Simulation summary

At the HSE06 hybrid DFT level, Ba1 Br3 Cs1 in Pnma (lattice parameters set to CsPbBr₃ values) shows a calculated energy gap of 5.58 eV.

According to HSE06+D3(BJ), Bi2Se2ICl in Cm has a calculated energy gap of 1.90 eV.

At the SCAN level, Cu2 Mg1 Pt1 in P4/mmm shows a calculated energy gap of 0.00 eV.

At the OFR2 level, Sr2RuGa in R3m (at 3 GPa) shows a calculated energy gap of 0.00 eV.

At the SCAN0 level, Pt1 S4 Sn1 in P3̄m1 (uniaxial strain ε = +3% along [11̄00]) shows a calculated energy gap of 2.20 eV.

According to HSE06 hybrid DFT, In1 N4 Sc2 Y1 in Pmm2 (under biaxial strain of -1% in the (010) plane) has a calculated energy gap of 1.84 eV.

At the HSE06+D3(BJ) level, α-SnO in P4/nmm shows a calculated energy gap of 0.00 eV. Experimentally, SnO (P4/nmm) has a band gap of 0.7 eV (indirect, optical absorption).

According to HSE06 hybrid DFT, Hf2NbC3 in P-3m1 (+1.6% uniaxial strain along [0001], other dimensions held) has a calculated energy gap of 0.00 eV.

At the HSE06 hybrid DFT level, C4 Mo1 Nb2 V1 in R3m shows a calculated energy gap of 0.00 eV.

At the DD-PBE0+SOC level, ordered Ba₀.₅Ca₀.₅O₂ in C2/m shows a calculated energy gap of 5.71 eV.

At the HSE06 hybrid DFT level, Cs2PbBr4 in C2/m (+1% biaxial strain in the (010) plane) shows a calculated energy gap of 3.78 eV.

At the optB88-vdW level, Mo3 N4 Ru1 in P3̄m1 shows a calculated energy gap of 0.00 eV.